DFT results

ordered Cd0.4Zn0.6S0.2Te0.8 (11-20) (space group R3m, #160), 6.5-Å-thick slab
functional: HISS
calculated E_g: 2.84 eV

Sn2PtSe6 (tin platinum selenide) (space group P-31m, #162), two-dimensional (2D) nanosheet, 4-layer slab
functional: HSEsol
calculated E_g: 1.70 eV

CsYCdBr6 (space group P312), (11-20) surface, 3.6 Å film
functional: HSE06
calculated E_g: 4.81 eV

Ga2SiS (space group I-42d, #122)
functional: PBEsol+D3(BJ)
calculated E_g: 1.31 eV